DFT results

The etch step (*Si)3CH + CF3(g) → (*Si)3C• + CHF3(g) (CF3• taking H) on 4H-SiC(000-1), with one H on each top C atom (0.98 nm² cell) was studied in r²SCAN+rVV10 (remark: on the hexagonally stacked one of this polytype's two terraces; charges from the smooth valence density), where its AIM atomic charge of the reacting H at the TS geometry equals 0.15 e.

Within r²SCAN+rVV10, the reaction O-H* + Cu(acac)2 → O-Cu(acac)* + Hacac (first ligand exchange) on hydroxyl-terminated α-Al$_{2}$O$_{3}$(0001), 15.3 bridging OH per nm² (1.37 nm² cell) (remark: the saddle may be that of another motion) is found to have a q$_{B}$(reacting H, TS) of 0.64 e and a q$_{B}$(reacting Cu, TS) of 1.27 e.

The reaction O-H* + SnMe(NMe2)3 → O-Sn(NMe2)3* + CH4 (first ligand exchange) on α-cristobalite SiO2(101) with 4.9 single silanols per nm² (1.63 nm² cell) was studied in r²SCAN+rVV10 (remark: charges from the smooth valence density), where its net charge on the reacting H atom from Bader analysis of the transition state equals 0.48 e, its net charge on the reacting Sn atom from Bader analysis of the transition state equals 2.09 e and its net charge on the reacting C atom from Bader analysis of the transition state equals -0.45 e.